Simulation summary

Compound & Space group & System & Theory & Remark & Result & lab value \\
\hline
cubic Mo$_3$Ni & Pm$\bar{3}$m & (111) slab, d$_{slab}$ = 8.8 Å & PBEsol & - & surface energy 2.92 J/m2 & - \\
C2Si & P3m1 & (11-20) surface, 8.8 Å film & r2SCAN & - & mean distance to the nearest neighbour 1.664 Å; distance between the film's outermost nuclei 7.675 Å; shortest distance between two atoms 1.425 Å & - \\
HfZr3N4 & Pm-3m & neutral H interstitial, 32-atom cell, from the pure elements & MACE-MPA-0 (machine-learned potential) & - & formation energy 0.88 eV & - \\
tungsten (W) & - & substitutional Ti, site fraction 1/32 & revPBE & - & density of states within about 0.4 eV of the Fermi level 0.436 states/eV per atom & - \\
monoclinic GeSiN$_2$O & P2$_1$ & - & PBEsol & - & volume 12.9 Å³/atom & - \\
monoclinic W$_2$Mo$_2$S$_5$Se$_3$ & Cm & nanosheet, number of layers: 1 & LDA & - & computed band gap 1.71 eV & - \\
tetragonal strontium lanthanum gallate (SrLaGaO$_4$) & I4mm & - & WC & - & computed widest gap near the Fermi level 3.309 eV; computed gap between filled and empty levels 3.309 eV & - \\
triclinic Hf$_3$Zr$_4$N$_7$ & P$\bar{1}$ & O on the N site (next to 6 Zr), site fraction 1/14 & r2SCAN & - & lattice constant a 3.215 Å; lattice constant b 7.210 Å; lattice constant c 7.928 Å; mean distance from the doped site to its 6 nearest neighbours 2.349 Å; change in volume per atom 0.034 % & - \\
gamma-magnesium hydride & Pbcn & neutral Mg vacancy, 24-atom supercell & HSE06 & - & computed widest gap near the Fermi level 4.070 eV; computed gap between filled and empty levels 4.070 eV & - \\
monoclinic Ga$_6$As$_5$Bi & Cm & Ge on the Ga site (site 2 of 6), site fraction 1/18 & PBEsol & doubtful: it includes the strain energy of another functional's geometry & substitution energy 0.91 eV & - \\
Sn$_4$S$_4$Te$_3$Se & - & nanosheet & PET-OMAD-S (machine-learned potential) & doubtful: the cell and its end members may not have kept one structure & energy of mixing from SnSSe and SnSTe as such sheets 2.264 meV/atom & - \\
orthorhombic PbMnO$_4$ & Cmmm & Bi on the Mn site, in-plane biaxial strain of -1.2%, (001)-oriented ({001} in the tetragonal setting), 1 of 4 sites doped & PBE & doubtful: the moment doesn't fit the electron count, so bands are partly filled on this k-mesh & computed gap between filled and empty levels 0.000 eV & - \\
Cu2Sb & P4/nmm & - & r2SCAN & - & density of states within about 0.4 eV of the Fermi level 0.270 states/eV per atom & - \\
antiperovskite La$_3$InN & Pm$\bar{3}$m & neutral N vacancy, 40-atom cell, μ$_i$ = μ$_i$(pure element) & MACE-MPA-0 (machine-learned potential) & - & formation energy 3.48 eV & - \\
tetragonal BaCaH$_4$Ge$_2$O$_8$ & I$\bar{4}$ & - & MACE-MPA-0 (machine-learned potential) & - & highest zone-centre vibration of the computed cell 1360 cm⁻¹ & - \\
monoclinic Li$_4$SiGeO$_6$ & Cm & (010) slab, d$_{slab}$ = 9.5 Å & PBEsol & - & electron affinity 1.89 eV & - \\
SiGe & Imm2 & P substituting for Ge, under -1.2% of biaxial strain in the (110) plane, 1 in 16 & LDA & - & computed widest gap near the Fermi level 0.446 eV; computed gap between filled and empty levels 0.000 eV & Si0.5Ge0.5 (alloy, amorphous): optical gap 1.45 eV (film, hydrogenated a-Si,Ge:H, about 50 at.% Ge, glow discharge, Tauc plot) \\
CsK4 & C2/m & (010) surface, 14.7 Å film & r2SCAN & - & computed band gap 0.00 eV & - \\
Sb4Se3Te3 & Pm & - & PBE+D3(BJ) & - & volume 28.9 Å³/atom & - \\
orthorhombic InGa$_4$As$_5$ & Imm2 & (100) slab, d$_{slab}$ = 4.1 Å & PBE & - & ionization energy 5.22 eV & - \\
Rb2CaH4 & I4/mmm & (001) surface, 14.6 Å film & HSE06@PBE & - & electron affinity 0.63 eV & - \\
HfZrO4 & P21/c & (001) surface, 10.7 Å film & PBEsol & - & ionization energy 6.58 eV & - \\
monoclinic Pd$_2$Pt$_2$GeSi$_3$ & Pm & neutral Pd vacancy (next to 2 Ge, 4 Pt and 4 Si), 32-atom cell, μ$_i$ = μ$_i$(pure element) & PET-OMAD-S (machine-learned potential) & - & formation energy 1.59 eV & - \\
orthorhombic NbMo$_3$S$_8$ & Pmm2 & neutral Nb antisite on the Mo site (site 2 of 3), 24-atom cell, μ$_i$ = μ$_i$(pure element) & r2SCAN+D3(BJ) & - & formation energy -0.61 eV & - \\